LaC2 on 3C-SiC(001) by r2SCAN with HSE06 band edges (remark: this method failed its lab check) -> n-type barrier height 0.37 eV, p-type barrier height 1.85 eV
HfOs on AlN(0001) by r2SCAN with HSE06 band edges (remark: this method failed its lab check) -> n-type barrier height 1.88 eV, p-type barrier height 3.73 eV
Fm-3m Ir(100) on I4/mmm Sr2ZnN2(001) by r2SCAN+rVV10 with HSE06 band edges (remark: this method failed a lab check: a barrier's change between two metals on one substrate) -> n-type barrier height 1.29 eV, p-type barrier height 0.33 eV
interfacial germanium impurity on silicon lattice sites, CoSi2(001) on Si(001), with half a monolayer of cobalt, 1.69 × 10¹⁴ atoms per square centimeter by r2SCAN (remark: an idealized interface; this method failed its lab check) -> electron barrier height 0.58 eV, ΦBp 0.20 eV